Simulation summary

At the r²SCAN+rVV10 level, Cl2Hg2Sn (R-3m) shows a Sn–Cl nearest-neighbor distance of 2.85 Å and a nearest-neighbour Hg–Hg distance of 3.16 Å.

At the DFT (r2SCAN) level, Hf9Re4B (P63/mmc) shows a Hf–B nearest-neighbor distance of 2.55 Å, a nearest-neighbour Re–Re distance of 2.67 Å and a Hf–Re nearest-neighbor distance of 2.83 Å.

At the DFT (r2SCAN) level, Sr6AgAl (I4/mmm) shows a Sr–Ag nearest-neighbor distance of 3.42 Å, a Sr–Al nearest-neighbor distance of 3.42 Å and a nearest-neighbour Sr–Sr distance of 3.72 Å.

According to DFT (r2SCAN), Rh6SbW (P4/mmm) has a nearest-neighbour Rh–Rh distance of 2.67 Å, a W–Rh nearest-neighbor distance of 2.67 Å and a Rh–Sb nearest-neighbor distance of 2.74 Å.

According to DFT (r2SCAN), AsRh2SnSr (P4/nmm) has a Rh–As nearest-neighbor distance of 2.45 Å, a Rh–Sn nearest-neighbor distance of 2.69 Å and a Sr–Rh nearest-neighbor distance of 3.29 Å.

At the r²SCAN+U level, CrGaNbO6 (P42nm) shows a Cr–O nearest-neighbor distance of 1.89 Å, a Ga–O nearest-neighbor distance of 1.95 Å and a Nb–O nearest-neighbor distance of 1.95 Å.

According to DFT (r2SCAN), CHf4NS2 (P-3m1) has a Hf–N nearest-neighbor distance of 2.26 Å, a Hf–C nearest-neighbor distance of 2.28 Å and a Hf–S nearest-neighbor distance of 2.63 Å.

At the r²SCAN+rVV10 level, CsCuFI (P3m1) shows a Cu–F nearest-neighbor distance of 1.99 Å, a Cu–I nearest-neighbor distance of 2.63 Å and a Cs–F nearest-neighbor distance of 2.76 Å.

According to DFT (r2SCAN), BS4SrY (P21/m) has a B–S nearest-neighbor distance of 1.92 Å, an Y–S nearest-neighbor distance of 2.72 Å and a Sr–S nearest-neighbor distance of 2.99 Å.

At the r²SCAN+rVV10 level, Br3Ca2Cl4Cs3 (Immm) shows a Ca–Cl nearest-neighbor distance of 2.67 Å, a Ca–Br nearest-neighbor distance of 2.82 Å, a Cs–Cl nearest-neighbor distance of 3.39 Å and a Cs–Br nearest-neighbor distance of 3.68 Å.

According to DFT (r2SCAN), CdLa2O2Se2 (P42/nmc) has a La–O nearest-neighbor distance of 2.37 Å and a Cd–Se nearest-neighbor distance of 2.67 Å.

At the DFT (r2SCAN) level, Pd6Pt5Zr (Immm) shows a nearest-neighbour Pt–Pt distance of 2.74 Å, a nearest-neighbour Pd–Pd distance of 2.77 Å, a Pd–Pt nearest-neighbor distance of 2.78 Å and a Zr–Pd nearest-neighbor distance of 2.78 Å.

At the DFT (r2SCAN) level, CoNi4Ir (P-1) shows a Co–Ni nearest-neighbor distance of 2.48 Å, a nearest-neighbour Ni–Ni distance of 2.48 Å and a Ni–Ir nearest-neighbor distance of 2.51 Å.

At the DFT (r2SCAN) level, Y2SiS5 (P21/c) shows a Si–S nearest-neighbor distance of 2.10 Å and an Y–S nearest-neighbor distance of 2.71 Å.

At the r²SCAN+U+rVV10 level, BiCl6CoNa (P-31c) shows a Co–Cl nearest-neighbor distance of 2.46 Å, a Bi–Cl nearest-neighbor distance of 2.71 Å and a Na–Cl nearest-neighbor distance of 2.80 Å.

According to DFT (r2SCAN), CuGa2Y2 (C2/m) has a Cu–Ga nearest-neighbor distance of 2.48 Å, an Y–Cu nearest-neighbor distance of 3.02 Å and an Y–Ga nearest-neighbor distance of 3.02 Å.

According to DFT (r2SCAN), Cs2KCmF6 (P-1) has a closest curium–fluorine separation of 2.27 Å, a K–F nearest-neighbor distance of 2.59 Å and a Cs–F nearest-neighbor distance of 3.05 Å.

According to DFT (r2SCAN), Ti3IrN (Cmcm) has a Ti–N nearest-neighbor distance of 2.08 Å and a Ti–Ir nearest-neighbor distance of 2.62 Å.

According to r²SCAN+rVV10, AsCaI6K (P312) has an As–I nearest-neighbor distance of 2.88 Å, a Ca–I nearest-neighbor distance of 3.10 Å and a K–I nearest-neighbor distance of 3.45 Å.

According to DFT (r2SCAN), BiNF3 (C2/c) has a nearest-neighbour N–N distance of 1.09 Å and a Bi–F nearest-neighbor distance of 2.08 Å.

At the DFT (r2SCAN) level, IrRh2V (Amm2) shows a nearest-neighbour Rh–Rh distance of 2.65 Å, a V–Ir nearest-neighbor distance of 2.65 Å and a V–Rh nearest-neighbor distance of 2.65 Å.

According to DFT (r2SCAN), CuGeLaN (P4/nmm) has a Ge–N nearest-neighbor distance of 1.90 Å, a Cu–Ge nearest-neighbor distance of 2.39 Å and a La–N nearest-neighbor distance of 2.40 Å.

According to r²SCAN+rVV10, Ge6MnSe8 (R-3) has a Ge–Se nearest-neighbor distance of 2.51 Å and a Mn–Se nearest-neighbor distance of 2.55 Å.

According to DFT (r2SCAN), Ba2GePd4Sn3 (P-4m2) has a Pd–Ge nearest-neighbor distance of 2.68 Å, a Pd–Sn nearest-neighbor distance of 2.68 Å and a Ba–Sn nearest-neighbor distance of 3.53 Å.